DFT results

triclinic Zn$_{2}$GeSiSbP$_{3}$ in P1, triclinic by DFT (LDA) → hole mass (harmonic mean over directions) 0.192 m_e
tetragonal YZn$_{5}$Sb in P4/mmm, tetragonal by sX-LDA → computed band gap 0.0 eV
trigonal KIrS$_{2}$ in P$\bar{3}$m1, trigonal, on the lattice of KIrSe2 by TM → computed band gap 1.2 eV
orthorhombic SnSiO$_{4}$ in Cmmm, orthorhombic, +3% shear strain between [001] and [010] by PET-OMat-S (machine-learned potential) → mean lattice thermal conductivity at 300 K 21.43 W/(m K), mean lattice thermal conductivity at 300 K with a single isotope of each element 22.15 W/(m K)
L12 VPd$_{3}$, +2.4% biaxial strain in the (111) plane by SevenNet-0 (machine-learned potential) (remark: not the ground state) → energy relative to the unstrained cell 13.94 meV/atom, mean in-plane stress, positive in tension 5.877 GPa
ordered Sc3Al0.5Ga0.5Si2 in C2/m, +1.6% (001) biaxial strain by DFT (PBEsol) (remark: without LO-TO splitting) → top optical phonon 385 cm-1
orthorhombic TiNb$_{2}$Mo$_{3}$ in Cmm2, orthorhombic, +3.6% biaxial strain in the (100) plane by DFT (r2SCAN) → longest distance from Mo to its first shell of neighbours 3.317 Å, strain normal to the (100) plane -2.736 %
cubic NbRh$_{3}$ in Pm$\bar{3}$m, cubic by PET-OMat-S (machine-learned potential) (remark: without LO-TO splitting) → top optical phonon 205 cm-1
CsPbO6I in P312 by DFT (r2SCAN) → mean electron mass 0.54 m_e
orthorhombic Ca$_{2}$SiS$_{4}$ in Ama2, orthorhombic by r²SCAN+D3(BJ) (remark: doubtful: it includes the strain energy of another functional's geometry) → energy of formation -1.8 eV/atom
cubic NbMn$_{4}$Cd in F$\bar{4}$3m, cubic, on the lattice of NbMn4In by DFT (PBEsol) → density of states within about 0.2 eV of the Fermi level 1.223 states/eV per atom, spin polarisation near the Fermi level 52.67 %, largest spin moment on one atom 0.696 μB
orthorhombic ZnHgS$_{2}$ in Pmn2$_{1}$, orthorhombic by DFT (PBEsol) (remark: without LO-TO splitting) → top optical phonon 324 cm-1
BaZrSe3 in Pm-3m by WC → volume 28 Å³/atom
hexagonal Ca$_{3}$NSb in P6$_{3}$/mmc, hexagonal by DFT (r2SCAN) → energy of formation -1.2 eV/atom
Hf3NbC2N2 in Cmmm by DFT (PBEsol) → density of states within about 0.2 eV of the Fermi level 0.295 states/eV per atom, shear modulus (Hill average) 195.0 GPa, Young's modulus (Hill average) 474.5 GPa, Poisson's ratio (Hill average) 0.217, longitudinal speed of sound in a polycrystal 6.639 km/s, transverse speed of sound in a polycrystal 3.992 km/s
KBaSF in P4/nmm by DFT (r2SCAN) (remark: without LO-TO splitting) → top optical phonon 301 cm-1
orthorhombic Lu$_{4}$CS$_{2}$ in Cmmm, orthorhombic by MS-B86bl (remark: doubtful: it includes the strain energy of another functional's geometry) → energy of formation -1.2 eV/atom
monoclinic Cs$_{2}$Na$_{3}$LiBiAs in Pm, monoclinic by DFT (LDA) → volume 33 Å³/atom
tetragonal HfZrAg$_{2}$ in P4mm, tetragonal by MACE-MPA-0 (machine-learned potential) (remark: doubtful: it relaxed to a cell whose proportions differ from the given one's by over 8%) → elastic constant C44 76.06 GPa, Poisson's ratio (Hill average) 0.332, longitudinal speed of sound in a polycrystal 3.894 km/s, transverse speed of sound in a polycrystal 1.952 km/s, elastic Debye temperature 240.9 K
monoclinic Pb$_{2}$ZnSeS$_{2}$ in C2/c, monoclinic by DFT (PBEsol) → energy of formation -0.5 eV/atom
orthorhombic BaAlIn$_{2}$Ge in Imm2, orthorhombic by PET-OMat-S (machine-learned potential) (remark: without LO-TO splitting) → top optical phonon 194 cm-1
Fe2AlSi in P4/mmm by DFT (PBEsol) → elastic Debye temperature 689.7 K
cubic perovskite BaMoO3 in Pm-3m, -1% uniaxial strain along [001] by LAK → computed band gap 0.0 eV
1T-PdSe2 in P-3m1 by HISS → density of states within about 0.2 eV of the Fermi level 0.257 states/eV per atom, mean Fermi velocity 4.489 10⁵ m/s
Ca2Rh3Sb in R-3m, on the lattice of Ca2Rh3As by DFT (r2SCAN) → resistivity times mean free path, ρλ (along c) 14.18 10⁻¹⁶ Ω m²
hexagonal PtNi$_{2}$Cu$_{3}$ in P$\bar{6}$m2, hexagonal by DFT (PBEsol) → lowest optical phonon at the zone centre (negative if imaginary) 46.57 cm⁻¹
rhombohedral CsNa$_{2}$LaI$_{6}$ in R3, rhombohedral by DD-RSH-CAM → computed band gap 5.7 eV
MgZn3Se3Te in Pmm2 by HISS → computed band gap 2.6 eV
trigonal BaPBiO$_{6}$ in P312, trigonal, on the lattice of BaVBiO6 by DFT (r2SCAN) → mean distance to the nearest neighbour 1.914 Å, mean distance from the P site to its 6 nearest neighbours 1.757 Å
rhombohedral CoRh$_{3}$Se$_{8}$ in R$\bar{3}$m, rhombohedral by r²SCAN+rVV10 → volume 20 Å³/atom
monoclinic InPS$_{2}$Se$_{2}$ in C2, monoclinic by PET-OMAD-S+D3(BJ) (machine-learned potential) → shear modulus (Hill average) 13.51 GPa, Young's modulus (Hill average) 35.03 GPa, Poisson's ratio (Hill average) 0.296, longitudinal speed of sound in a polycrystal 3.290 km/s, transverse speed of sound in a polycrystal 1.770 km/s, elastic Debye temperature 205.1 K
MgCuAl in Imma by vdW-DF2 → elastic Debye temperature 396.2 K